Ti<sub>2</sub>(PO<sub>4</sub>)<sub>2</sub>(SeO<sub>4</sub>) (space group #9) | DFT-r2SCAN | formation energy from the elements -2.31 eV per atom
YScCSe (space group #187) | DFT-r2SCAN | formation energy from the elements -1.36 eV per atom